DFT results

[HSE06] ZnGaInO4 (P2/m), tin-on-gallium substitution complexed with a lithium-on-zinc substitution, Ga and Zn ordered in rows, charge +1, spin 1/2, about C1 symmetry, nucleus: Zn with 4 O at 1.92 to 1.97 Å, 2.57 Å from the atom with the most spin (remark: the isotropic part lacks core polarization): principal ⁶⁷Zn hyperfine value (smallest in size) = -11.5 MHz, principal ⁶⁷Zn hyperfine value (middle in size) = -16.3 MHz, principal ⁶⁷Zn hyperfine value (largest in size) = -16.5 MHz
[HSE06] zincite (ZnO), chromium-on-zinc substitution, charge +1, spin 3/2, about Cs symmetry, nucleus: Zn with 4 O at 1.96 to 2.04 Å, 3.28 Å from the atom with the most spin, mean of 3 alike (remark: the isotropic part lacks core polarization): principal ⁶⁷Zn hyperfine value (smallest in size) = 2.00 MHz, principal ⁶⁷Zn hyperfine value (middle in size) = 2.03 MHz, principal ⁶⁷Zn hyperfine value (largest in size) = 2.57 MHz
[HSE06] hexagonal GaN, zinc-on-gallium substitution complexed with a lithium-on-gallium substitution, charge -1, spin 1, about Cs symmetry, nucleus: Zn with 4 N at 2.00 to 2.03 Å, part of the defect, 3.29 Å from the atom with the most spin (remark: the isotropic part lacks core polarization): principal ⁶⁷Zn hyperfine value (smallest in size) = -9.26 MHz, principal ⁶⁷Zn hyperfine value (middle in size) = -11.6 MHz, principal ⁶⁷Zn hyperfine value (largest in size) = -15.6 MHz